Simulation summary

When Ba3BiSnO4 (space group #59) is calculated with DFT (r2SCAN), the theoretical density is 6.67 g cm⁻³, the E_hull (compound itself excluded from the hull) is 125 meV atom⁻¹ and the E_coh is 4.72 eV/atom.
We ran DFT (r2SCAN) on YCu4In (space group #216) and found that its theoretical density is 8.22 g cm⁻³, its E_coh is 3.99 eV/atom and its density of states at the Fermi energy is 0.035 per eV per atom.
We ran r2SCAN+rVV10 on FeTe4 (space group P21/c) (no spin) and found that its theoretical density is 7.29 g cm⁻³, its E_coh is 2.95 eV/atom and its density of states at the Fermi energy is 0.61 per eV per atom.
We ran DFT (r2SCAN) on FeNi3 (space group #194) and found that its theoretical density is 8.89 g cm⁻³, its E_hull (compound itself excluded from the hull) is 21 meV atom⁻¹, its E_coh is 4.76 eV/atom and its density of states at the Fermi energy is 0.65 per eV per atom.